Calculated properties

We ran PBE on AgZn [P4/mmm] (Cmmm symmetry prior to relaxation) and found that its density of states within about 0.2 eV of the Fermi energy is 0.242 states/eV per atom.